First-principles data

Task: estimate the PBEsol result for K$_2$H$_4$O$_2$BrCl$_5$ (P1) (remark: doubtful: the cell and its end members may not have kept one structure).
Answer: energy of mixing from KH2OBr3 and KH2OCl3 in the Pc structure -19.83 meV/atom